HoAgSeS [P3m1] by DD-RSH-CAM (remark: 4f levels left out) -> bandgap calculated with the DD-RSH-CAM functional 3.15 eV
cadmoselite (cadmium(II) selenide) by DD-RSH-CAM -> bandgap calculated with the DD-RSH-CAM functional 2.06 eV [measured: band gap 1.8 eV (295 K)]